DFT results

Formula	Space group	Case	Method	Density of states within about 0.2 eV of the Fermi level [states/eV per atom]	Spin polarisation near the Fermi level [%]	Largest spin moment on one atom [μB]
TiTaO4	I-4m2	(100) surface, 5.9 Å film	DFT (PBE)	0.408	34.17	0.134
MnAu2Al	Fm-3m	(110) surface, 9.0 Å film	DFT-LDA	0.489	-29.44	4.122